DFT results

HSEsol gives the (001) surface of ZnMoO4 (space group P2/c) (7.3 Å film) (remark: doubtful: it includes the strain energy of another functional's geometry) a surface energy of 1.06 J/m².

DFT-PBEsol predicts that a (010)-oriented Fe2CoSe4 surface (space group C2/m) (slab thickness = 6.9 Å) has a surface energy of 0.70 J/m².

HISS predicts that a (110)-oriented ZnSr2PAs surface (space group Cmc2_1) (slab thickness = 4.1 Å) (remark: doubtful: it includes the strain energy of another functional's geometry) has a surface energy of 0.68 J/m².

DFT (r2SCAN) gives a (010)-oriented BiInS2 surface (space group P2_1/m) (slab thickness = 11.1 Å) a surface energy of 0.29 J/m².

DFT-PBEsol gives a (110)-oriented Pt3S4Te2 surface (space group C2/m) (slab thickness = 11.3 Å) a surface energy of 1.11 J/m².

SCAN+rVV10 gives a (110)-oriented SnRuSc2 surface (space group P4/mmm) (slab thickness = 9.1 Å) (remark: doubtful: it includes the strain energy of another functional's geometry) a surface energy of 1.69 J/m².

DFT-PBEsol gives a (100)-oriented Sc2KRbAs2O surface (space group I4mm) (slab thickness = 10.8 Å) a surface energy of 0.90 J/m².

HSEsol gives a (110)-oriented chalcopyrite GaInAs2 surface (slab thickness = 6.2 Å) (remark: doubtful: it includes the strain energy of another functional's geometry) a surface energy of 0.72 J/m².

hybrid DFT (HSE06) gives a (001)-oriented AuRbBr4 surface (space group P2_1/c) (slab thickness = 17.5 Å) a surface energy of 0.05 J/m².

DFT-PBEsol gives a (11-20)-oriented Mn2CaSb2 surface (space group P-3m1) (slab thickness = 6.3 Å) (remark: not the ground state) a surface energy of 0.65 J/m².

DFT (r2SCAN) gives a (110)-oriented Al3ZnNi4 surface (space group P4/mmm) (slab thickness = 4.0 Å) a surface energy of 1.82 J/m².

HISS gives a (11-20)-oriented AuBa2N surface (space group R3m) (slab thickness = 7.9 Å) (remark: doubtful: it includes the strain energy of another functional's geometry) a surface energy of 0.30 J/m².